First-principles data

| Crystal | Space group | Theory | Mean atomic volume [Å3/atom] |
|---|---|---|---|
| Au6CuZn2 | P42/mnm, #136 | DFT (r2SCAN) | 16.0 |
| Ti4Zn2N | Fd-3m | DFT (r2SCAN) | 13.8 |